First-principles data

According to r²SCAN+rVV10 with HSE06 band edges, V on Zn's site in CsTmZnTe3 (space group Cmcm) has an emission FWHM at 300 K for electron capture in charge state +1 of 0.32 eV.
At the r²SCAN with HSE06 band edges level, substitutional Mg on the Al site (Mg_Al) in Y3AlO6 (space group Cmc21, orthorhombic) (optimal growth conditions for forming the defect) (remark: further charges may be stable) shows a formation energy E_f of the defect with charge 0 for a Fermi level at the top of the valence band of 1.73 eV and a formation energy E_f of the defect with charge -1 for a Fermi level at the top of the valence band of 2.83 eV.
At the r²SCAN with HSE06 band edges level, Ti on Nb's site in Ba2InNbO6 (space group Fm-3m) (remark: further charges may be stable) shows a ZPL of the conduction-band-to-defect transition (initial charge state 0) of 4.17 eV, a structural relaxation energy after a defect of charge 0 captures an electron of 0.93 eV, an average phonon energy for electron capture in charge state 0 of 52 meV, a lower bound on the Huang–Rhys factor S for electron capture in charge state 0 of 17.7, a classical NMP barrier (e⁻ capture, initial charge state 0) of 2.83 eV and a peak emission energy E_em for electron capture at charge 0 (if radiative) of 3.24 eV.
At the r2SCAN meta-GGA level, the (1 1 1) face of Sc6Al2O (space group Fm-3m, cubic) (terminated by half a plane of O, with Sc3Al beneath) shows a surface energy per unit area of 1.23 J m⁻².
At the r²SCAN+rVV10 level, the (0 1 0) face of Rb2PtS2 (space group Immm, orthorhombic) (S-terminated, with Rb2Pt beneath, from the bulk band edges) shows an EA of 3.06 eV.
At the r2SCAN meta-GGA level, the dilute limit of Mn doping in VGe2 (space group P6222, hexagonal) (remark: it replaces Ge) shows a dissolution energy at saturation of 0.41 eV, a solute misfit volume of 1.4 Å³ per solute atom and an impurity moment μ_imp of 3.6 μ_B.
At the r2SCAN meta-GGA level, the (0 1 0) face of DyTaO4 (space group P2/c, monoclinic) (terminated by 2 O, with Dy beneath, from the bulk band edges) (remark: 4f levels left out) shows an ionization energy of 7.91 eV.
At the HSE06 hybrid DFT level, a vacancy–Sn defect pair (v_Ga–Sn_In) in InGaZnO4 (space group P2/m, monoclinic) (ordered alloy structure) (remark: Sn_In–v_Ga(+2) can rearrange into a lower defect; the host may rearrange around Sn_In–v_Ga(+2); the host may rearrange around v_Ga(0); v_Ga can rearrange into a lower defect) shows a binding energy (Sn_In^{+} + v_Ga^{0} + h⁺ ⇌ (Sn_In–v_Ga)^{2+}, > 0 is attractive) of 0.40 eV.